Simulation summary

At the r²SCAN level, Ti3VCN3 (R3m) shows a formation energy of -1.58 eV atom⁻¹.